Computed values

Task: estimate the HSE06 result for BaCuSiTe3 (Pc).
Answer: a-axis lattice thermal conductivity at 300 K (BTE, HSE06) 0.31 W/(m K), HSE06-BTE κl ∥ b at 300 K 0.28 W/(m K), HSE06 lattice thermal conductivity κ_lat in the c direction at 300 K from the phonon Boltzmann equation 0.27 W/(m K), phonon mean free path at which the normalized cumulative κL reaches 0.5 (BTE with HSE06, T = 300 K) 12.8 nm, isotopically pure mean κL at 300 K (HSE06, BTE) 0.29 W/(m K) and four-phonon scattering fraction for heat-carrying phonons at 300 K (BTE, HSE06) 20.0 %

Task: estimate the HSE06 result for Rb₂CrO₃ (C2/c) (remark: without scattering by spins).
Answer: a-axis lattice thermal conductivity at 300 K (BTE, HSE06) 0.83 W/(m K), HSE06-BTE κl ∥ b at 300 K 0.68 W/(m K), HSE06 lattice thermal conductivity κ_lat in the c direction at 300 K from the phonon Boltzmann equation 1.88 W/(m K), isotopically pure mean κL at 300 K (HSE06, BTE) 1.13 W/(m K) and largest principal value of the lattice thermal conductivity tensor at 300 K (HSE06, phonon BTE) 1.88 W/(m K)

Q: What does HSE06 give for LaCr3(BO3)4 (R32) (remark: without scattering by spins)?
A: The a-axis lattice thermal conductivity at 300 K (BTE, HSE06) is 8.82 W/(m K), the HSE06-BTE κl ∥ b at 300 K is 8.82 W/(m K), the HSE06 lattice thermal conductivity κ_lat in the c direction at 300 K from the phonon Boltzmann equation is 9.05 W/(m K), the isotopically pure mean κL at 300 K (HSE06, BTE) is 8.96 W/(m K) and the largest principal value of the lattice thermal conductivity tensor at 300 K (HSE06, phonon BTE) is 9.05 W/(m K).

Q: What does HSE06 give for Ca2V3O8 (C2/m) (remark: without scattering by spins, k-mesh untested)?
A: The a-axis lattice thermal conductivity at 300 K (BTE, HSE06) is 4.98 W/(m K), the HSE06-BTE κl ∥ b at 300 K is 4.72 W/(m K), the HSE06 lattice thermal conductivity κ_lat in the c direction at 300 K from the phonon Boltzmann equation is 5.69 W/(m K), the isotopically pure mean κL at 300 K (HSE06, BTE) is 5.13 W/(m K) and the largest principal value of the lattice thermal conductivity tensor at 300 K (HSE06, phonon BTE) is 5.71 W/(m K).

Q: What does HSE06 give for TaSb3O8 (Pc)?
A: The a-axis lattice thermal conductivity at 300 K (BTE, HSE06) is 2.66 W/(m K), the HSE06-BTE κl ∥ b at 300 K is 4.11 W/(m K), the HSE06 lattice thermal conductivity κ_lat in the c direction at 300 K from the phonon Boltzmann equation is 3.20 W/(m K), the phonon mean free path at which the normalized cumulative κL reaches 0.5 (BTE with HSE06, T = 300 K) is 13.5 nm, the isotopically pure mean κL at 300 K (HSE06, BTE) is 3.36 W/(m K) and the four-phonon scattering fraction for heat-carrying phonons at 300 K (BTE, HSE06) is 10.9 %.

Q: What does HSE06 give for NaScSnO4 (Pmc21)?
A: The a-axis lattice thermal conductivity at 300 K (BTE, HSE06) is 11.96 W/(m K), the HSE06-BTE κl ∥ b at 300 K is 3.97 W/(m K), the HSE06 lattice thermal conductivity κ_lat in the c direction at 300 K from the phonon Boltzmann equation is 3.59 W/(m K), the phonon mean free path at which the normalized cumulative κL reaches 0.5 (BTE with HSE06, T = 300 K) is 21.2 nm, the isotopically pure mean κL at 300 K (HSE06, BTE) is 6.56 W/(m K) and the four-phonon scattering fraction for heat-carrying phonons at 300 K (BTE, HSE06) is 11.5 %.

Q: What does HSE06 give for Ga4Al2O9 (P-3c1)?
A: The a-axis lattice thermal conductivity at 300 K (BTE, HSE06) is 10.90 W/(m K), the HSE06-BTE κl ∥ b at 300 K is 10.90 W/(m K), the HSE06 lattice thermal conductivity κ_lat in the c direction at 300 K from the phonon Boltzmann equation is 14.34 W/(m K), the phonon mean free path at which the normalized cumulative κL reaches 0.5 (BTE with HSE06, T = 300 K) is 85.6 nm, the isotopically pure mean κL at 300 K (HSE06, BTE) is 12.22 W/(m K) and the four-phonon scattering fraction for heat-carrying phonons at 300 K (BTE, HSE06) is 4.7 %.

Task: estimate the HSE06 result for LiMgBN₂ (I4̄m2).
Answer: a-axis lattice thermal conductivity at 300 K (BTE, HSE06) 34.94 W/(m K), HSE06-BTE κl ∥ b at 300 K 34.94 W/(m K), HSE06 lattice thermal conductivity κ_lat in the c direction at 300 K from the phonon Boltzmann equation 28.78 W/(m K), phonon mean free path at which the normalized cumulative κL reaches 0.5 (BTE with HSE06, T = 300 K) 83.7 nm, isotopically pure mean κL at 300 K (HSE06, BTE) 33.83 W/(m K) and four-phonon scattering fraction for heat-carrying phonons at 300 K (BTE, HSE06) 11.1 %

Task: estimate the HSE06 result for Ca₄PdO₆ (R3̄c).
Answer: a-axis lattice thermal conductivity at 300 K (BTE, HSE06) 3.17 W/(m K), HSE06-BTE κl ∥ b at 300 K 3.17 W/(m K), HSE06 lattice thermal conductivity κ_lat in the c direction at 300 K from the phonon Boltzmann equation 5.02 W/(m K), phonon mean free path at which the normalized cumulative κL reaches 0.5 (BTE with HSE06, T = 300 K) 11.9 nm, isotopically pure mean κL at 300 K (HSE06, BTE) 3.81 W/(m K) and four-phonon scattering fraction for heat-carrying phonons at 300 K (BTE, HSE06) 9.7 %

Q: What does HSE06 give for NaGdCu₂F₈ (I422) (remark: without scattering by spins)?
A: The a-axis lattice thermal conductivity at 300 K (BTE, HSE06) is 1.63 W/(m K), the HSE06-BTE κl ∥ b at 300 K is 1.63 W/(m K), the HSE06 lattice thermal conductivity κ_lat in the c direction at 300 K from the phonon Boltzmann equation is 2.13 W/(m K), the isotopically pure mean κL at 300 K (HSE06, BTE) is 1.80 W/(m K) and the largest principal value of the lattice thermal conductivity tensor at 300 K (HSE06, phonon BTE) is 2.13 W/(m K).

Task: estimate the HSE06 result for SrYScTe₄ (P2/m).
Answer: a-axis lattice thermal conductivity at 300 K (BTE, HSE06) 3.04 W/(m K), HSE06-BTE κl ∥ b at 300 K 3.22 W/(m K), HSE06 lattice thermal conductivity κ_lat in the c direction at 300 K from the phonon Boltzmann equation 1.86 W/(m K), phonon mean free path at which the normalized cumulative κL reaches 0.5 (BTE with HSE06, T = 300 K) 19.3 nm, isotopically pure mean κL at 300 K (HSE06, BTE) 2.66 W/(m K) and four-phonon scattering fraction for heat-carrying phonons at 300 K (BTE, HSE06) 6.6 %

Task: estimate the HSE06 result for BaMg₃GeN₄ (Cm).
Answer: a-axis lattice thermal conductivity at 300 K (BTE, HSE06) 5.84 W/(m K), HSE06-BTE κl ∥ b at 300 K 10.28 W/(m K), HSE06 lattice thermal conductivity κ_lat in the c direction at 300 K from the phonon Boltzmann equation 5.50 W/(m K), phonon mean free path at which the normalized cumulative κL reaches 0.5 (BTE with HSE06, T = 300 K) 48.7 nm, isotopically pure mean κL at 300 K (HSE06, BTE) 7.13 W/(m K) and four-phonon scattering fraction for heat-carrying phonons at 300 K (BTE, HSE06) 5.2 %

Task: estimate the HSE06 result for Ba₂ZnN₂ (I4/mmm).
Answer: a-axis lattice thermal conductivity at 300 K (BTE, HSE06) 2.29 W/(m K), HSE06-BTE κl ∥ b at 300 K 2.29 W/(m K), HSE06 lattice thermal conductivity κ_lat in the c direction at 300 K from the phonon Boltzmann equation 2.65 W/(m K), phonon mean free path at which the normalized cumulative κL reaches 0.5 (BTE with HSE06, T = 300 K) 5.7 nm, isotopically pure mean κL at 300 K (HSE06, BTE) 2.43 W/(m K) and four-phonon scattering fraction for heat-carrying phonons at 300 K (BTE, HSE06) 19.4 %

Q: What does HSE06 give for GeW2O8 (P2/c)?
A: The a-axis lattice thermal conductivity at 300 K (BTE, HSE06) is 8.71 W/(m K), the HSE06-BTE κl ∥ b at 300 K is 7.11 W/(m K), the HSE06 lattice thermal conductivity κ_lat in the c direction at 300 K from the phonon Boltzmann equation is 9.74 W/(m K), the phonon mean free path at which the normalized cumulative κL reaches 0.5 (BTE with HSE06, T = 300 K) is 70.0 nm, the isotopically pure mean κL at 300 K (HSE06, BTE) is 8.24 W/(m K) and the four-phonon scattering fraction for heat-carrying phonons at 300 K (BTE, HSE06) is 3.1 %.

Task: estimate the HSE06 result for Mg₂InSbN₄ (Pmn2₁).
Answer: a-axis lattice thermal conductivity at 300 K (BTE, HSE06) 62.55 W/(m K), HSE06-BTE κl ∥ b at 300 K 39.10 W/(m K), HSE06 lattice thermal conductivity κ_lat in the c direction at 300 K from the phonon Boltzmann equation 49.84 W/(m K), phonon mean free path at which the normalized cumulative κL reaches 0.5 (BTE with HSE06, T = 300 K) 302.2 nm, isotopically pure mean κL at 300 K (HSE06, BTE) 51.83 W/(m K) and HSE06 four-phonon scattering fraction for heat-carrying modes at 300 K 3.18 %

Task: estimate the HSE06 result for CdAlSbSe (R3m).
Answer: a-axis lattice thermal conductivity at 300 K (BTE, HSE06) 9.53 W/(m K), HSE06-BTE κl ∥ b at 300 K 9.53 W/(m K), HSE06 lattice thermal conductivity κ_lat in the c direction at 300 K from the phonon Boltzmann equation 7.97 W/(m K), phonon mean free path at which the normalized cumulative κL reaches 0.5 (BTE with HSE06, T = 300 K) 80.9 nm, isotopically pure mean κL at 300 K (HSE06, BTE) 9.21 W/(m K) and four-phonon scattering fraction for heat-carrying phonons at 300 K (BTE, HSE06) 16.0 %